Simulation summary

At the HSE level, cubic In₄SbN₃ in P4̄3m, No. 215 (remark: doubtful: it includes the strain energy of another functional's geometry) shows a mixing enthalpy with respect to F4̄3m InSb and F4̄3m InN of 367.0 meV per atom.
At the r2SCAN+D4 level, rhombohedral sodium azide in R3̄m, No. 166 shows a volume per atom of 14.0 Å^3/atom.
At the GGA-PBEsol level, monoclinic BaMgPtO₃ in C2/m, No. 12 shows a lowest zone-center optical phonon frequency (negative if imaginary) of 48.74 cm^-1.
At the LDA level, tetragonal NiTa in P4/nmm, No. 129 shows a Debye temperature from elastic constants of 340.6 K.
At the MACE-MPA-0 (machine-learned potential) level, hexagonal Mg₄IrRhGe₂ in P6̄m2, No. 187 shows a C44 of 51.58 GPa, a ν_VRH of 0.280, a longitudinal wave velocity of the polycrystalline aggregate of 5.014 km s⁻¹, a transverse elastic wave velocity in the polycrystal of 2.770 km s⁻¹ and a Debye temperature from elastic constants of 353.3 K.
At the MACE-MPA-0 (machine-learned potential) level, monoclinic CaZrHf₂O₇ in C2, No. 5 shows a lowest zone-center optical phonon frequency (negative if imaginary) of 56.42 cm^-1.
According to AM05, tetragonal ZrPt₂Ni in P4/mmm, No. 123 has a theoretical band gap of 0.00 eV.
At the r²SCAN level, scheelite-type SrMoO4 in I41/a shows a static relative permittivity of 9.2. In the lab, SrMoO4 (I41/a) shows a static permittivity of 9.49 (ceramic, microwave frequency).